First-principles data

PBEsol + defect scattering theory gives the rearranged defect that began as C on Rh's site in RhSi (Pnma) (remark: not checked against measurements; only the initial slope, as a whole at.% may add far less; a host atom left its site as it relaxed) a residual resistivity in the dilute limit (averaged over directions) of 275 μΩ cm per at.%.

RPBE + defect scattering theory predicts that the rearranged defect that replaces one Al with Cl in AuAl (No. 11) (angle between the a and c axes of 92°) (remark: not checked against measurements; less reliable, as a host atom has left its site) has a residual resistivity in the dilute limit (averaged over directions) of 27.4 μΩ cm per at.%.

RPBE + defect scattering theory gives the C interstitial complexed with a vacancy on the Ca sublattice (C$_\text{i}$–V$_\text{Ca}$) in CaSi (No. 63) (remark: not checked against measurements; only metastable, as the same atoms are lower as a pair) a residual resistivity in the dilute limit (averaged over directions) of 58.4 μΩ cm per at.%.

RPBE + defect scattering theory gives an added Ti atom in Ti$_{5}$Si$_{3}$ (No. 193) (on a Si site, having kicked out the Si atom) (remark: not checked against measurements; only the initial slope, as a whole at.% may add far less; less reliable, as a host atom has left its site) a residual resistivity in the dilute limit (averaged over directions) of 121 μΩ cm per at.%.

RPBE + defect scattering theory gives N at a vacancy of Au near Au on Al's site in AuAl$_{2}$ (No. 225) (remark: not checked against measurements; spin-orbit coupling would change it) a residual resistivity in the dilute limit of 20.2 μΩ cm per at.%.